Simulation summary

Q: What does r2SCAN+U give for Co3Ga4(PO4)6 in P-1?
A: The E_form is -2.3 eV per atom.

Task: estimate the r2SCAN meta-GGA result for orthorhombic Cr5B6 in Cmmm.
Answer: E_form -0.4 eV per atom

Q: What does HSE06 hybrid DFT give for CaMg2P2 in P-3m1?
A: The E_form is -1.1 eV per atom.

Task: estimate the DFT (PBEsol) result for tetragonal Ti3Ge2 in P4/mbm.
Answer: E_form -0.7 eV per atom

Q: What does r2SCAN meta-GGA give for tetragonal Y2MgIr2 in P4/mbm?
A: The E_form is -0.7 eV per atom.

Task: estimate the r2SCANh result for cubic Pb16MnTi15O48 in Fm-3m.
Answer: E_form -2.5 eV per atom

Task: estimate the r2SCAN meta-GGA result for monoclinic Zr9C4O2 in C2/m.
Answer: E_form -1.3 eV per atom

Q: What does r2SCAN meta-GGA give for CrOF in Pmmn?
A: The E_form is -2.7 eV per atom.

Q: What does r2SCAN+U give for rhombohedral TiNb3O6 in R-3?
A: The E_form is -2.8 eV per atom.

Q: What does r2SCAN meta-GGA give for orthorhombic Ba4Lu6O13 in Iba2?
A: The E_form is -3.4 eV per atom.

Q: What does HSE06 hybrid DFT give for Sr3Ga2P4 in C2/c?
A: The E_form is -1.0 eV per atom.

Q: What does r2SCAN meta-GGA give for hexagonal CaTa4O11 in P6_322?
A: The E_form is -3.2 eV per atom.

Q: What does HSE06 hybrid DFT give for monoclinic Li2ZnGeO4 in Pc?
A: The E_form is -2.0 eV per atom.

Q: What does r2SCANh give for monoclinic La12BiSb3O28 in C2/m?
A: The E_form is -3.1 eV per atom.

Task: estimate the r2SCAN meta-GGA result for orthorhombic BaSi2O2N2 in Pbcn.
Answer: E_form -2.3 eV per atom

Task: estimate the r2SCAN meta-GGA result for Er4OsBr4 in C2/c.
Answer: E_form -1.5 eV per atom